Ga3Pu(BO3)4 [C2, monoclinic] was studied in r2SCAN+U, where its mean atomic volume equals 9.8 A^3/atom.